First-principles data

We ran r2SCAN+rVV10 on the reaction O-TaCl4* + H2O → O-TaCl3(OH)* + HCl (co-reactant's ligand exchange; following O-H* + TaCl5 → O-TaCl4* + HCl; the grafted Ta is bonded to two O of the surface) on hydroxylated monoclinic HfO2(-111), with 2.3 terminal OH and 2.3 bridging OH per nm² (1.31 nm² cell) (remark: the reference surface relaxed to a lower form; the saddle covers only part of the step; the surface rearranged as it relaxed) and found that its Ta-O distance at the transition state (a bond that the reaction forms) is 2.57 Å, its H-O distance at the transition state (a bond that the reaction forms) is 1.50 Å, its H-Cl distance at the transition state (a bond that the reaction forms) is 4.03 Å, its O-H distance at the transition state (a bond that the reaction breaks, shorter of two) is 0.96 Å, its O-H distance at the transition state (a bond that the reaction breaks, longer of two) is 1.05 Å and its Hf-Cl distance at the transition state (a bond that the reaction breaks) is 4.52 Å.